Within r2SCAN+rVV10, cotunnite-type barium bromide is found to have a density of 4.90 g/cm³ and a cohesive energy of 4.29 eV/atom. Measurements on it find a density of 4781 kg/m³ (297 K) and a cohesive energy of 275.8 kcal/mol.

Within r²SCAN, Li3N-type sodium nitride is found to have a density of 1.73 g/cm³, an energy above competing phases of 262 meV/atom, a cohesive energy of 1.80 eV/atom and a states at Fermi level of 0.05 per eV per atom.

Mn2TiAl [Fm-3m] was studied in r²SCAN, where its density equals 5.72 g/cm³, its cohesive energy equals 3.98 eV/atom and its states at Fermi level equals 0.472 per eV per atom.

Within r2SCAN+rVV10, the strontium zinc tin nitride Sr4Zn2Sn3N8 [P-3m1] is found to have a density of 6.62 g/cm³, an energy above competing phases of 25 meV/atom and a cohesive energy of 4.02 eV/atom.

hexagonal GST was studied in r2SCAN+rVV10, where its density equals 6.34 g/cm³ and its cohesive energy equals 3.00 eV/atom. Experiment gives it a density of 6.441 g/cm³ (trigonal, X-ray density).

La2MnH7 [R-3m] was studied in r²SCAN, where its density equals 3.88 g/cm³, its energy above competing phases equals 66 meV/atom and its cohesive energy equals 3.25 eV/atom.

Within r²SCAN, the thallium tungsten fluoride TlWF7 [R3] is found to have a density of 5.72 g/cm³, an energy above competing phases of 27 meV/atom and a cohesive energy of 4.50 eV/atom.

Within r2SCAN+rVV10, Pb2(SO4)F2 (lead fluoride sulfate) [C2/c] is found to have a density of 7.11 g/cm³, an energy above competing phases of -2 meV/atom and a cohesive energy of 4.45 eV/atom. Measurements on it find a density of 6.96 g/cm³ (grandreefite, single crystal, calculated from X-ray cell).

Within r²SCAN, the lanthanum yttrium nitride LaY4N5 [C2/m] is found to have a density of 6.07 g/cm³ and a cohesive energy of 6.28 eV/atom.

Within r²SCAN, Li2Ca4Si2O [I4/mmm] is found to have a density of 2.35 g/cm³, an energy above competing phases of 6 meV/atom and a cohesive energy of 3.71 eV/atom.

Within PBE, KB2F7 [P21212] is found to have a density of 1.60 g/cm³, an energy above competing phases of 4 meV/atom and a cohesive energy of 5.09 eV/atom.

B2 uranium monobismuthide was studied in PBE, where its density equals 13.18 g/cm³, its energy above competing phases equals 98 meV/atom, its cohesive energy equals 4.30 eV/atom and its states at Fermi level equals 1.52 per eV per atom. Experiment gives UBi (tetragonal) a density of 13.6 g/cm³.

Within r²SCAN, the barium erbium silver selenide BaErAgSe3 [Cmcm] is found to have a density of 6.70 g/cm³ and an energy above competing phases of -13 meV/atom.

La2GeI2 [R-3m] was studied in r²SCAN, where its density equals 5.13 g/cm³, its energy above competing phases equals -25 meV/atom and its cohesive energy equals 4.36 eV/atom.

Sc2OCl [P-3m1] was studied in HSE06+D3, where its density equals 3.72 g/cm³.

Within r²SCAN, UBN2 [P21/m] is found to have a density of 8.13 g/cm³, an energy above competing phases of 325 meV/atom, a cohesive energy of 6.44 eV/atom and a states at Fermi level of 0.35 per eV per atom.

Within r²SCAN, the chromium thorium telluride CrThTe3 [Pnma] is found to have a density of 7.50 g/cm³, an energy above competing phases of -4 meV/atom and a cohesive energy of 4.26 eV/atom.

the lutetium vanadium oxide Lu2VO5 [C2/m] was studied in r²SCAN, where its density equals 8.21 g/cm³ and its cohesive energy equals 6.89 eV/atom.

the palladium zirconium fluoride PdZrF6 [R-3] was studied in PBE, where its density equals 3.60 g/cm³, its energy above competing phases equals 0 meV/atom and its cohesive energy equals 4.84 eV/atom.

the barium gold phosphide Ba2AuP [Cmcm] was studied in r²SCAN, where its density equals 6.78 g/cm³ and its cohesive energy equals 3.76 eV/atom.

Within r²SCAN, Li2V7O9 [C2/m] is found to have a density of 5.14 g/cm³, an energy above competing phases of 3 meV/atom, a cohesive energy of 5.82 eV/atom and a states at Fermi level of 0.25 per eV per atom.

Within r²SCAN, ScNbNi2Sn2 intermetallic [P-4m2] is found to have a density of 7.44 g/cm³, an energy above competing phases of 39 meV/atom, a cohesive energy of 4.92 eV/atom and a states at Fermi level of 0.18 per eV per atom.

Within r²SCAN, the radium strontium hafnium oxide RaSrHf2O6 [Imm2] is found to have a density of 8.82 g/cm³, an energy above competing phases of 25 meV/atom and a cohesive energy of 6.89 eV/atom.

KO3 (potassium ozonide) [Cmcm] was studied in r²SCAN, where its density equals 2.16 g/cm³, its energy above competing phases equals 47 meV/atom and its cohesive energy equals 3.01 eV/atom.